Calculated properties

Crystal; Symmetry; Case; Functional; Remark; Result
KRbCdFCl3; Imm2; -; r²SCAN; -; largest normal-mode wavenumber at the simulation cell's Brillouin-zone center 398.3 cm^-1
Al1 C2 Cs1 O1 S5; P1; -; HSE; -; "largest normal-mode wavenumber at the simulation cell's Brillouin-zone center 1384 cm^-1; E_mix (ref. CsAlC2O6 and CsAlC2S6, both R-3) 41.50 meV atom⁻¹"
Bi1 P1 Sb2 Se4 Te2; Cm; -; r2SCAN+D3(BJ); -; largest normal-mode wavenumber at the simulation cell's Brillouin-zone center 347.1 cm^-1
Mg1 O2 Zn1; I-42d; -; r²SCAN; -; largest normal-mode wavenumber at the simulation cell's Brillouin-zone center 552.9 cm^-1
Bi2 O2 S1; Pnnm; at p = 4 GPa; r²SCAN; -; largest normal-mode wavenumber at the simulation cell's Brillouin-zone center 552.0 cm^-1
As1 Rh2 Sb1 Se2; P2_1; -; HSE; -; "largest normal-mode wavenumber at the simulation cell's Brillouin-zone center 280.8 cm^-1; E_mix (ref. RhSbSe and RhAsSe, both P213) 27.27 meV atom⁻¹"
YInSe2; R-3m; -; GGA-PBEsol; doubtful: it relaxed to a cell whose proportions differ from the given one's by over 8%; largest normal-mode wavenumber at the simulation cell's Brillouin-zone center 201.5 cm^-1
TiO2; P-3m1; -; vdW-DF2; -; largest normal-mode wavenumber at the simulation cell's Brillouin-zone center 596.8 cm^-1
Be6TeO5; P31m; -; GGA-PBEsol; -; largest normal-mode wavenumber at the simulation cell's Brillouin-zone center 807.0 cm^-1
Al1 Br3 Cs2 F3 Na1; Fmm2; -; r²SCAN; -; largest normal-mode wavenumber at the simulation cell's Brillouin-zone center 773.2 cm^-1
CdMg2Te3; Imm2; -; r²SCAN; -; largest normal-mode wavenumber at the simulation cell's Brillouin-zone center 262.4 cm^-1
F4 Rb2 V1; I4/mmm; -1% equibiaxial strain in (001); HSE; -; "largest normal-mode wavenumber at the simulation cell's Brillouin-zone center 515.0 cm^-1; largest atomic spin magnetic moment 2.429 μB; E_strained − E_unstrained 1.254 meV atom⁻¹; avg. in-plane stress (+ = tension) -1.173 GPa"
As1 Cu3; Pm-3m; -; PET-OMAD-S (machine-learned potential); -; largest normal-mode wavenumber at the simulation cell's Brillouin-zone center 353.0 cm^-1
Co3 Lu1 Ti2; P4/mmm; -; GGA-PBEsol; doubtful: the cells may be in different spin or electronic states, so their differences needn't come from the stated change; largest normal-mode wavenumber at the simulation cell's Brillouin-zone center 299.1 cm^-1
Cl6 In1 K2 Li1; P-3m1; -; GGA-PBEsol; -; largest normal-mode wavenumber at the simulation cell's Brillouin-zone center 346.7 cm^-1
I2 In1 K1; R3m; -; HSE; -; largest normal-mode wavenumber at the simulation cell's Brillouin-zone center 107.2 cm^-1